Calculated properties

- wurtzite InN, indium-site manganese, 4.17% Mn doping: HSE06 theoretical gap between filled and empty levels 0.497 eV, net spin moment of the cell 4 μB, largest spin moment on one atom 3.546 μB
- KTlTe2 (I4/mcm): PBEsol theoretical gap between filled and empty levels 0.000 eV
- tetragonal strontium tin oxide Sr$_2$SnO$_4$ (P4$_2$/ncm), tin-site rhenium, sublattice concentration 1/4: DD-r2SCANH theoretical gap between filled and empty levels 3.832 eV, net spin moment of the cell 3 μB, largest spin moment on one atom 1.779 μB
- Ga6PAs2Sb3 (P3m1), neutral H interstitial, 36-atom cell: HSE06 theoretical gap between filled and empty levels 0.000 eV
- monoclinic ScSbO$_4$ (C2/c), oxygen-site nitrogen (next to 2 Sb and 1 Sc), sublattice concentration 1/16: r2SCAN-L theoretical gap between filled and empty levels 1.169 eV
- monoclinic barium tungsten oxide BaWO$_4$ (C2/c), tungsten-site cobalt, sublattice concentration 1/4: N12-SX theoretical gap between filled and empty levels 1.822 eV, net spin moment of the cell 3 μB, largest spin moment on one atom 1.371 μB
- defect wurtzite HC$_2$N$_3$, neutral interstitial nitrogen, simulation box of 48 atoms: r²SCAN theoretical gap between filled and empty levels 1.337 eV
- chalcopyrite AgGaSe$_2$ (I-42d), silver-site iridium, sublattice concentration 1/8: HSE06 theoretical gap between filled and empty levels 0.000 eV
- tetragonal calcium palladium hydride Ca$_2$PdH$_4$ (I4/mmm), palladium-site rhodium, sublattice concentration 1/5: HSE06 (remark: doubtful: the run may have ended in a false, metastable or unconverged electronic or spin state) theoretical gap between filled and empty levels 0.000 eV, net spin moment of the cell 0.500 μB, largest spin moment on one atom 0.301 μB
- monoclinic Ga$_7$AlN$_6$P$_2$ (Pm): B1WC (remark: doubtful: the run may have ended in a false, metastable or unconverged electronic or spin state) theoretical gap between filled and empty levels 0.100 eV
- rhombohedral BSiPN$_4$ (R3), neutral nitrogen vacancy defect (3-fold site), simulation box of 56 atoms: PBEsol theoretical gap between filled and empty levels 0.572 eV
- hexagonal intermetallic BaCuBi (P6$_3$/mmc), bismuth-site tin, sublattice concentration 1/8: r²SCAN theoretical gap between filled and empty levels 0.000 eV
- hexagonal strontium tantalum oxide SrTa$_4$O$_{11}$ (P6$_3$22), tantalum-site molybdenum (site 2 of 2), sublattice concentration 1/8: BLYP theoretical gap between filled and empty levels 0.636 eV
- cinnabar-type HgSe, mercury-site boron, 8.33% B doping: r2SCAN+D3(BJ) theoretical gap between filled and empty levels 0.000 eV
- chalcopyrite CuBS$_2$, copper-site germanium, sublattice concentration 1/8: DD-RSH-CAM theoretical gap between filled and empty levels 0.000 eV
- triclinic gallium aluminum antimonide Ga$_6$AlSb$_7$ (P1): PBEsol theoretical gap between filled and empty levels 0.190 eV